Computed values

bare Cu(111) versus amorphous SiO2 with 4.1 OH per nm², initial uptake of trimethylaluminium after the inhibitor bis(dimethylamino)dimethylsilane (100 Pa; a full layer wherever it stays), precursor at 10 Pa by transition-state theory on optB88-vdW//r2SCAN+rVV10 (no better than guessing on published processes) (remark: r2SCAN+rVV10 missed its lab check on sticking probabilities; first steps on ideal surfaces, not a film's selectivity; one patch of a glass that a learned potential made; the limits are for a further step that takes 1 s or no time; the slab has a lower form; this approach missed its lab check on selectivity; uptake on Cu(111) may be too high; uptake on SiO2 is rough) → lower bound on log10 of the ratio of uptake rates, Cu(111) to SiO2, at 150 °C -8.7, lower bound on log10 of the ratio of uptake rates, Cu(111) to SiO2, at 250 °C -2.4, lower bound on log10 of the ratio of uptake rates, Cu(111) to SiO2, at 350 °C -1.8, upper limit of log10 of the uptake rate on Cu(111) over that on SiO2 at 150 °C 5.4, upper limit of log10 of the uptake rate on Cu(111) over that on SiO2 at 250 °C 5.3, upper limit of log10 of the uptake rate on Cu(111) over that on SiO2 at 350 °C 5.0